Simulation summary

Crystal  System  Functional  Remark  Energy of the heaped or upright form less the flat-lying form [eV]
Rh ad-cluster of 3 atoms on Ir(111)  unreacted with the surface  RPBE  the same calculation in r2SCAN+rVV10 missed its lab check  1.64
adsorbed gold cluster of 6 atoms on clean distorted cubic TaN(100)  unreacted with the surface  PBEsol  the same calculation in r2SCAN+rVV10 missed its lab check; the thin slab's layers came apart, and that gain counts as binding; a soft, vacancy-free slab, unlike the real crystal  0.38
silver cluster (n = 2) on a bare alpha-phase Al2O3(0001) substrate  unreacted with the surface  HSE06+D3(BJ)//r2SCAN+rVV10  the same calculation in r2SCAN+rVV10 missed its lab check; the flat form isn't level  0.86
3-atom Ir cluster on TiN(111) capped by 1 ML NH occupying the N sites of the following layer  unreacted with the surface  r2SCAN+rVV10  this method missed its lab check; rests on an intact structure that is metastable against reacting with the surface; an idealized termination; the flat form isn't level  -1.33
Ir_n (n = 3) on an α-cristobalite SiO2(101) slab carrying 4.9 surface Si-CH3 units per nm²  unreacted with the surface  r2SCAN+rVV10  this method missed its lab check; rests on an intact structure that is metastable against reacting with the surface  -0.21
supported Ru_2 cluster on bare TiC(100)  unreacted with the surface  r2SCAN+rVV10  this method missed its lab check  3.02
a 3-atom Nb cluster on monolayer WSe2  unreacted with the surface  r2SCAN+rVV10  this method missed its lab check  0.58
a 6-atom Au cluster on Cu(111)  unreacted with the surface  PBEsol  the same calculation in r2SCAN+rVV10 missed its lab check; a larger cell may hold a lower, longer shape  0.40
a 6-atom Pt cluster on monolayer MoS2  unreacted with the surface  PBEsol  the same calculation in r2SCAN+rVV10 missed its lab check  -1.03
In ad-cluster of 3 atoms on Ta(110)  unreacted with the surface  RPBE  the same calculation in r2SCAN+rVV10 missed its lab check  0.67
Pd 5-atom cluster on the bare (001) face of tetragonal W2N (β-Mo2N-type)  unreacted with the surface  r2SCAN+rVV10  this method missed its lab check; the slab's magnetism may be an artefact; the surface is metastable, as it has a lower form  2.69
supported Rh_3 cluster on bare RuO2(110)  unreacted with the surface  r2SCAN+rVV10  this method missed its lab check; the slab's magnetism may be an artefact; its magnetic state differs between methods  1.42